Computed values

r2SCAN+rVV10 predicts that Ba2OsO4 in I4/mmm has a calculated band gap of 0.0 eV. HSE gives ordered Ba₀.₂₅Ca₀.₇₅Te in R3̄m, no. 166 a calculated band gap of 2.1 eV. HSE06+D3 predicts that SbSe₂TeTl₃ in P2₁2₁2₁, no. 19 has a calculated band gap of 1.2 eV. r²SCAN predicts that Na₂O₆TeZr in P2₁/c, no. 14 has a calculated band gap of 3.5 eV. In the lab, ClRb (rocksalt, Fm-3m) shows a band gap of 8.2 eV (80 K, direct, Γ15(3/2)-Γ1 interband threshold, optical absorption). DD-r2SCANH with spin-orbit coupling gives ClRb in Pm3̄m, no. 221 a calculated band gap of 8.6 eV. r2SCAN+rVV10 gives AsInO₆Sn in P312, no. 149 a calculated band gap of 2.0 eV. r²SCAN gives rhombohedral FGdO a calculated band gap of 4.9 eV. HSE predicts that LuOBr in P4/nmm has a calculated band gap of 5.5 eV. HSE predicts that ordered Ga₁.₁₂₅Al₀.₈₇₅O₃ in Pm, no. 6 has a calculated band gap of 5.0 eV. r2SCAN+rVV10 gives Cu₂P₂Th in P3̄m1, no. 164 a calculated band gap of 0.2 eV. HSE predicts that As₂CdF₁₃H in P2₁/c, no. 14 has a calculated band gap of 7.0 eV. GGA-PBE predicts that Cs₄LiO₄Si in P1̄, no. 2 has a calculated band gap of 0.0 eV.